First-principles data

HSE predicts that H_i near the SiO₂/4H-SiC(0001) and (000-1) interfaces (structure model 3) (3.1 Å into the amorphous SiO2 from interface 1, the Si face, (0001), of 4H-SiC against SiO2, bonded to 1 O at charge +1, bonded to 1 Si at charge -1) (remark: one site in one model; its depth differs with its charge) has a total spin magnetization in charge state +1 of 0.00 Bohr magnetons, a d(H–O), shortest bond of the H atom, q = +1 of 0.975 Å and an intrinsic atomic orbital (IAO) partial charge of H in charge state +1 of 0.43 e.
HSE predicts that C on Ga's site with added H near the interface of Al2O3 on cation-terminated In0.5Ga0.5As(001) (2.9 Å into the In0.5Ga0.5As from interface 1, the upper cation-terminated (001) face of In0.5Ga0.5As against Al2O3) (remark: one site in one model; the defect moves or rebonds away from this site) has a total spin magnetization in charge state 0 of 0.00 Bohr magnetons.
HSE gives an O vacancy with added N near the interface of amorphous SiO2 on amorphous InGaZnO4 (model 2) (2.3 Å into the amorphous InGaZnO4 from interface 1) (remark: one site in one model; the defect moves or rebonds away from this site) a total spin magnetization in charge state +5 of 0.00 Bohr magnetons, a d(N–O), shortest bond of the N atom, q = +5 of 1.226 Å and an intrinsic atomic orbital (IAO) partial charge of N in charge state +5 of 0.35 e.